Simulation summary

AlN (P6$_3$mc), ordered alloy with B on 1 of 2 Al sites, wurtzite structure, neutral AlBN2 cell of symmetry P3m1, B fills whole (0001) planes, in tension along [0001], other stresses relaxed by r2SCAN meta-GGA => relative change in volume ΔV/V$_0$ under 15% tensile strain 11.7 %, relative change in volume ΔV/V$_0$ under 16.2% tensile strain 12.8 %, relative change in volume ΔV/V$_0$ under 17.5% tensile strain 14.0 %
amorphous In-Ga-Zn oxide (In:Ga:Zn = 1:1:2), O atom (bonded to 2 In, 1 Ga and 1 Zn; 3.59 Å from the defect) at interstitial H (charge -1; as H on metal; nearest metals Zn at 1.7 Å, In at 1.9 Å, Ga at 2.9 Å, Zn at 3.4 Å and Zn at 3.5 Å) by r2SCAN meta-GGA (remark: such values missed their lab check; a learned potential made the glass; usually not the lowest form at this charge) => ¹⁷O NMR quadrupolar coupling parameter C_Q -4.25 MHz, quadrupolar asymmetry parameter η$_Q$ 0.22